First-principles data

We ran ωB97M-V/SMD//B3LYP-D4 with no outer waters on aqueous [La(C2HO4)(H2O)7]²⁺ (capped square antiprismatic, singlet, ligand bound by 2 carboxyl O, protonated at carboxyl O; ligand, in any protonation state: oxalate) and found that its intrinsic atomic orbital charge on La is 1.72 e, its intrinsic atomic orbital charge on the oxalate ligand is -0.68 e, its mean intrinsic atomic orbital charge per water ligand is 0.14 e and its intrinsic atomic orbital charge on the most positive H is 0.438 e.